Calculations on a C atom (in CF2; bonded to 2 F, and to F and Si of the surface) of reacted CF2 (turned into CF3 (with F from the slab, on Si)) on α-cristobalite SiO<sub>2</sub>(101) surface with 4.9 F atoms per nm² (at a coverage of 0.61/nm²) with r2SCAN ΔSCF on r2SCAN+rVV10 geometries (remark: its lab check passed, but had no case like this; other products may be lower) yield a binding energy E<sub>b</sub> of the carbon 1s level with respect to the vacuum level of the surface without adsorbates (calibrated to one measured line) of 297.59 eV. With RPBE on rescaled r2SCAN geometries, we obtain for cleavage on the (101) plane of zirconium disilicide in No. 63 (C49 structure, axes c < a < b, cut through an atomic plane whose atoms are split between the two faces, Si outermost on one face and Zr and Si on the other) (remark: not checked against measurements; this cut was chosen for its relaxed work, and a flat one may break fewer bonds) a rigid decohesion energy (sum over both surfaces, no relaxation) of 3.40 J/m² and a critical stress σ<sub>c</sub> for rigid cleavage, estimated at the r²SCAN peak-stress opening of 23.4 GPa. Calculations on Rh replacing In in cubic indium(III) oxide (charge +1, spin 1/2, on the In site with 6 O at a mean 2.18 Å, about Ci symmetry, nucleus: O with 4 In at 2.11 to 2.24 Å, 4.06 Å from the atom with the most spin, mean of 2 alike) with DD-PBE0 on HSE06 geometries yield a ¹⁷O Fermi contact term of -3.86 MHz, a ¹⁷O dipolar hyperfine coupling T (A∥ = a<sub>iso</sub> + 2T) of -2.24 MHz, a ¹⁷O quadrupolar coupling constant C<sub>Q</sub> of -1.63 MHz and an atomic spin population (Voronoi partitioning) of 0.012 electrons. With r2SCAN on r2SCAN+rVV10 geometries, we obtain for a C atom (in C7H10NZr; bonded to 3 H and N) of the adsorbed product of the step O-Zr(C5H5)(NMe2)2* → O-Zr(C5H5)(NMeCH2)* + HNMe2 (earlier: ZrCp(NMe2)3 binds at O-H and loses NMe2 as HNMe2) on monoclinic ZrO<sub>2</sub>(-111) hydroxylated to 4.5 bridged OH groups/nm² (at a coverage of 0.75/nm²) (remark: the product may have lower forms) a net Bader charge of the carbon atom in the ground state of 0.40 e, a q<sub>Bader</sub>(C) with the core hole (hole charge included) of -0.75 e and an increase in the adsorbate's Bader electron population with the core hole (an overestimate of the charge transfer) of 0.18. Calculations on the etch step (*N)2SiF2 + HF(g) + NH3(g) → (*N)SiF3 + *NH + NH3(g) (HF breaking the Si-N back bond, with NH3 as the proton's relay; once the site has reacted with 1 HF) on a-Si<sub>3</sub>N<sub>4</sub> surface model with 4.3 NH<sub>2</sub> sites and 4.3 NH sites per nm² (Si center, neighbors before reaction F (1.59 Å), F (1.61 Å), N (1.73 Å) and N (1.75 Å), scission of the 1.75 Å bond, 1.16 nm² cell) with HSE06-D3(BJ)//r2SCAN+rVV10 (remark: r2SCAN+rVV10 missed its lab check on barriers; a lower path may exist; a proton is already shared or passed in the adsorbed state; its edge-sharing tetrahedra may be unusually reactive; one patch of a glass that a learned potential made; one site of one small amorphous model; the surface is metastable, as it has a lower form) yield a forward barrier from the adsorbed state of 1.52 eV. With HSE06, we obtain for Rh replacing Cd in hexagonal cadmium selenide a FWHM at 300 K of the luminescence from electron capture by a centre of charge +1 of 0.30 eV. With r2SCAN, we obtain for substitutional potassium on an titanium site in a-Ti<sub>42</sub>Si<sub>8</sub>N<sub>50</sub> (mean value over the sites sampled) (remark: not checked against measurements; a learned potential made the glass) a substitutional energy with respect to bulk potassium and bulk titanium of 3.20 eV. With r2SCAN, we obtain for an O vacancy with added H near the interface of SiO2 on Si(001) (model 3) (0.3 Å into the Si from interface 1) (remark: one site in one model; not checked against measurements) a binding energy (positive = bound) relative to interstitial H located 8.3 Å into the Si, with the Fermi level at the Si valence band maximum of 1.12 eV, a binding energy with respect to the hydrogen interstitial 8.3 Å deep in the silicon (positive when bound) for a Fermi level in the middle of the silicon band gap of 1.12 eV and a binding energy relative to interstitial H at a depth of 8.3 Å in the Si (positive if bound) with the Fermi level at the Si conduction band minimum of 1.14 eV. Calculations on a vacancy of O next to a vacancy of O in monoclinic HfO2 in P21/c (on the O site with 4 Hf neighbours at a mean 2.20 Å and the O site with 4 Hf neighbours at a mean 2.20 Å, net spin 1 μB at charge -1 and 0 μB at charge -2) with DD-r2SCAN (remark: the spin is unsure; a lower electronic state was found; the host also self-traps holes; such values missed their lab check) yield a vertical PL energy, valence band hole captured by the defect at q = -2 of 5.21 eV and a vertical hole photoionization energy of the defect in charge state -1 of 6.49 eV. Calculations on the etch step *Ga + *NH + HF(g) + NH3(g) → *Ga-F + *NH-H + NH3(g) (HF splitting its H-F bond over Ga and NH, with NH3 as the proton's relay) on GaN(10-10), with one F on each top Ga and one H on each top N (0.99 nm² cell) with r2SCAN+rVV10 yield a position of the slab's highest filled level prior to reaction, with the vacuum level set to zero of -8.09 eV and a slab conduction band minimum (CBM) including surface states, relative to vacuum, before reaction of -5.19 eV. Calculations on a C atom (in C2H5; bonded to 3 H and C) of the adsorbed product of the step AlEt3 → AlEt2* + Et* on bare TiN(100) (coverage 0.86 per nm²) with r2SCAN ΔSCF on r2SCAN+rVV10 geometries (remark: its lab check passed, but had no case like this; the product may have lower forms) yield a C 1s core-level binding energy relative to E<sub>F</sub> (calibrated against one experimental peak) of 285.05 eV. Calculations on the metal atom (of those within 4 Å) whose 1s level changes most at interstitial H (charge +1) in amorphous Ga-Zn oxide (Ga:Zn = 1:5) with r2SCAN ΔSCF (remark: not checked against measurements; a learned potential made the glass; some sites include a lasting rearrangement of the glass) yield a 1-standard-deviation spread of the Ga 2p XPS chemical shift over the 6 sites at which that atom is gallium of 0.34 eV and a 1-standard-deviation spread of the Zn 2p XPS chemical shift over the 22 sites at which that atom is zinc of 0.37 eV. With r2SCAN on r2SCAN+rVV10 geometries, we obtain for the reaction Ca-O + NH3 → Ca-NH2 + H-O of one molecule with one Ca-O bond in vitreous CaMgSi<sub>2</sub>O<sub>6</sub> (single 2.31 Å Ca–O bond, a low-TS, low-product choice, attacked Ca linked to 6 O, leaving O linked to 1 Si and 2 Ca at angles of 108° and 132° to the bond) (remark: barely checked against measurements; a learned potential made the glass; other bonds change too; probably about 0.2 eV too low, to judge by coupled cluster on molecules; the search is unsure in glasses with a metal; the attacked bond doesn't fully break) a transition-state energy relative to the gas-phase molecule and pristine glass of 0.89 eV. Calculations on Cu on In's site in InAl3P4 in P-43m (an ordered alloy) with HSE06 (remark: this method missed its lab check) yield a minimum stable charge q<sub>min</sub> of -2 e. With HSE06 ΔSCF on r2SCAN+rVV10 geometries, we obtain for an Al atom (bonded to 3 Cl, and to O of the surface) of intact adsorbed AlCl3 on AlN(10-10) slab with each top Al terminated by a single OH and each top N by a single H (at a coverage of 1.08/nm²) (remark: not checked against measurements; the surface is metastable, as it has a lower form; a bond of the surface opens) an Al 2p3/2 CLS relative to Al coordinated to 3 Cl in an isolated AlCl<sub>3</sub> molecule of -3.69 eV. Calculations on the band of the umbrella of BH3 bonded to Si (one mode per cell) at the reacting site after the step B2H6(g) → BH3* + BH3(g) (at two neighbouring top atoms (bare Si and bare Si)) on otherwise H-covered Si(111) (1.2 nm² cell) with r2SCAN+rVV10 (remark: the product may have lower forms) yield a harmonic frequency of 942 cm^-1 and a harmonic wavenumber ν̃ of the deuterated analogue (D instead of H) of 726 cm^-1.